formula  system  theory  remark  thermochemical threshold at 0 K [eV]
the gas-phase dissociative ionization e⁻ + SnF2Br2 → SnFBr2 + F⁺ + 2 e⁻  -  r2SCAN-D4//ωB97X-D3(BJ)  not checked against measurements  22.01
gas-phase dissociative attachment of an electron to [LiH]2 (ionic fragment: LiH⁻, neutral fragment: LiH)  -  ωB97M-V//ωB97X-D3(BJ)  not checked against measurements  1.76
gas-phase ion-pair dissociation e⁻ + SnO(OH)2 → Sn(OH)2⁺ + O⁻ + e⁻  -  CCSD(T)//ωB97X-D3(BJ)  not checked against measurements  10.66
gas-phase dissociative electron attachment e⁻ + C6H5Br → C6H4Br (SMILES Brc1[c]cccc1) + H⁻  parent molecule: bromobenzene  CCSD(T)//ωB97X-D3(BJ)  not checked against measurements  4.14